Calculated properties

We ran r2SCAN+rVV10 on the monoclinic polymorph of HfO₂ (space group P21/c) (-3% biaxial strain relative to the polar phase's (001) plane, lowest-energy orientation for this phase) and found that its mean net Bader charge of Hf is 2.71 e and its mean net Bader charge of O is -1.35 e.
We ran r2SCAN+rVV10 on Hf₀.₅Zr₀.₅O₂ in the centrosymmetric, antipolar orthorhombic Pbca structure (epitaxially strained to the (001) plane of the polar phase at 0% biaxial strain, in its own lowest-energy orientation, single Hf₁₆Zr₁₆O₆₄ SQS) and found that its mean net Bader charge of Hf is 2.73 e, its mean net Bader charge of Zr is 2.69 e and its mean net Bader charge of O is -1.36 e.